DFT results

TaNb4Si3 (space group C2/c), neutral Ta-on-Nb antisite, 32-atom cell, from the pure elements / r2SCAN+SOC (remark: doubtful: it includes the strain energy of another functional's geometry) / energy of formation: 0.14 eV
KTaO3 (space group R-3), neutral K vacancy, 40-atom cell, from the pure elements / LDA (remark: doubtful: it includes the strain energy of another functional's geometry) / energy of formation: 5.14 eV
yttrium scandium aluminum nitride (YSc3Al4N8) (space group Cm), neutral N-site vacancy (VN) (site 6 of 8), vs. pure elements, 48 atoms/cell / SevenNet-l3i5 (machine-learned potential) / energy of formation: 3.94 eV
tungsten titanium molybdenum telluride (WTiMo2Te8) (space group P-6m2), neutral antisite W on the Mo sublattice (WMo), vs. pure elements, 48 atoms/cell / OFR2 (remark: doubtful: it includes the strain energy of another functional's geometry) / energy of formation: 0.60 eV
Sc2IrInO8 (space group Cmmm), neutral Ir-on-Sc antisite, 24-atom cell, from the pure elements / PBEsol / energy of formation: 5.92 eV
HfZrGe2 (space group R-3m), neutral Ge vacancy, 52-atom cell, from the pure elements / r2SCAN / energy of formation: 2.64 eV
SnHfS3Te (space group Cm), neutral S-site vacancy (VS) (site 6 of 6), vs. pure elements, 24 atoms/cell / rVV10 / energy of formation: 4.36 eV
PdTl2F5 (space group P4/mmm), neutral F vacancy (1-fold site), 32-atom cell, from the pure elements / SCAN+rVV10 (remark: doubtful: it includes the strain energy of another functional's geometry) / energy of formation: 3.08 eV
magnesium cadmium zinc telluride (Mg2CdZnTe4) (space group R3m), neutral antisite Te on the Cd sublattice (TeCd), vs. pure elements, 32 atoms/cell / r2SCAN / energy of formation: 2.69 eV
Hf2SeTe3 (space group P-3m1), neutral Hf interstitial (Hf_i), vs. pure elements, 36 atoms/cell / SevenNet-0+D3(BJ) (machine-learned potential) / energy of formation: -0.81 eV
Ta2Fe3Sn intermetallic (space group P63/mmc), neutral Ta-site vacancy (VTa), vs. pure elements, 36 atoms/cell / SevenNet-0 (machine-learned potential) / energy of formation: 1.74 eV
Y2In3Al3N8 (space group P-4), neutral Al vacancy (site 1 of 2), 32-atom cell, from the pure elements / r2SCAN / energy of formation: 9.16 eV